Computed values

TiMnTe4 (P-3m1)
functional: DFT-r2SCAN
N(E) within ~0.4 eV of EF: 0.461 states/eV per atom
spin polarisation in the vicinity of the Fermi level: 44.15 %
maximum local spin moment: 3.626 μ_B

TiPdIn (P6_3/mmc), neutral indium on the titanium site, 36-atom cell, from the pure elements
functional: DFT-r2SCAN
remark: doubtful
defect formation energy: 0.8 eV

2H delafossite AgAlO2
functional: DFT-r2SCAN
lattice parameter a: 2.879 Å
unit-cell edge length c: 12.25 Å
crystal density: 6.299 g/cm3
mean nearest-neighbor separation: 1.965 Å
avg. distance from Ag to its 2 NNs: 2.110 Å
lab value: a = 2.896, c = 12.219 Å (2H, single crystal, X-ray diffraction)

PbS (P6_3/mmc)
functional: r2SCAN0
calculated bandgap energy: 1.1 eV
lab value: PbS (Fm-3m): band gap = 0.4 eV (bulk)